Computed values

[scalar-relativistic r²SCAN] two-atom system of uncharged P and Au in free space, lowest electronic state found, the interaction energy over the bare nuclei's repulsion (remark: not checked against measurements): screening function at r = 0.25 Å = 0.160, screening function at r = 0.3 Å = 0.123, screening function at r = 0.35 Å = 0.0967, screening function at r = 0.4 Å = 0.0768, screening function at r = 0.45 Å = 0.0613, screening function at r = 0.5 Å = 0.0493
[scalar-relativistic r²SCAN] Os + Os system (two neutral atoms in free space), lowest electronic state found, the interaction energy over the bare nuclei's repulsion (remark: not checked against measurements): screening function at r = 1 Å = 0.00350
[scalar-relativistic r²SCAN] an isolated pair of neutral Ga and Tc atoms, lowest electronic state found, the interaction energy over the bare nuclei's repulsion (remark: not checked against measurements): screening function at r = 0.7 Å = 0.0220, screening function at r = 0.8 Å = 0.0150, screening function at r = 0.9 Å = 0.0105
[scalar-relativistic r²SCAN] an isolated pair of neutral Re and Au atoms, lowest electronic state found, the interaction energy over the bare nuclei's repulsion (remark: not checked against measurements; lacks spin-orbit coupling, which matters here): screening function at r = 1.8 Å = 0.000141, screening function at r = 2 Å = 1.79e-05, screening function at r = 2.2 Å = -4.32e-05, screening function at r = 2.4 Å = -6.88e-05
[scalar-relativistic r²SCAN] two-atom system of uncharged P and Ta in free space, lowest electronic state found, the interaction energy over the bare nuclei's repulsion (remark: not checked against measurements; lacks spin-orbit coupling, which matters here): screening function at r = 1.5 Å = 0.000972, screening function at r = 1.6 Å = 0.000439, screening function at r = 1.8 Å = -0.000230, screening function at r = 2 Å = -0.000533
[scalar-relativistic r²SCAN] two-atom system of uncharged Mg and Cd in free space, lowest electronic state found, the interaction energy over the bare nuclei's repulsion (remark: not checked against measurements): screening function at r = 0.5 Å = 0.0668, screening function at r = 0.6 Å = 0.0457, screening function at r = 0.7 Å = 0.0326, screening function at r = 0.8 Å = 0.0240, screening function at r = 0.9 Å = 0.0174, screening function at r = 1 Å = 0.0124
[scalar-relativistic r²SCAN] two-atom system of uncharged Zn and Se in free space, lowest electronic state found, the interaction energy over the bare nuclei's repulsion (remark: not checked against measurements): screening function at r = 2 Å = -0.000154, screening function at r = 2.2 Å = -0.000193
[scalar-relativistic r²SCAN] two-atom system of uncharged In and Ir in free space, lowest electronic state found, the interaction energy over the bare nuclei's repulsion (remark: not checked against measurements): screening function at r = 0.9 Å = 0.00767, screening function at r = 1 Å = 0.00537